Computed values

lanthanum fluorocarbonate (No. 189)
functional: DFT (r2SCAN)
CBM effective mass: 24.00 m_0

Fe3Ni4Al (I4/mmm)
functional: DFT (r2SCAN)
average partial charge on iron by Bader partitioning: 0.24 e
average partial charge on nickel by Bader partitioning: -0.66 e
average partial charge on aluminum by Bader partitioning: 1.91 e

MnAu2(CN)8·8H2O (No. 2)
functional: r2SCAN+rVV10
linear pressure coefficient of Eg: -208 meV/GPa
calculated hydrostatic deformation potential of the gap (dE_g/dlnV): 3.23 eV
calculated change in the smallest direct energy gap per unit volumetric strain: 3.15 eV
logarithmic volume derivative of the magnetic moment: -0.02
bulk modulus: 15.6 GPa

MgZn2-type CeOs2
functional: DFT (r2SCAN)
average partial charge on cerium by Bader partitioning: 1.40 e
average partial charge on osmium by Bader partitioning: -0.70 e